Simulation summary

Task: estimate the rev-vdW-DF2 result for acac adsorbed on Si-terminated CoSi2(111) (acac: acetylacetonate).
Answer: shortest bond from adsorbate O to surface Si 1.75 Å, longest C-C bond length within the adsorbate 1.49 Å and C-O bond length within the adsorbate 1.31 Å

Task: estimate the PBEsol result for perovskite-phase SrTiO₃ with Zr occupying 1 of the Ti sites in 8 formula units (stress-free, space group R3, pseudocubic axes a ≤ b ≤ c) (remark: the same calculation in r2SCAN+rVV10 missed its lab check; the cell is polar, so this may be a frozen ferroelectric's response; omits the quantum motion that keeps real SrTiO3 non-polar).
Answer: soft-mode frequency along a 137 cm-1, soft-mode frequency along b 137 cm-1, soft-mode frequency along c 137 cm-1, soft-mode share of the ionic permittivity along a 0.22, soft-mode share of the ionic permittivity along b 0.22 and soft-mode share of the ionic permittivity along c 0.22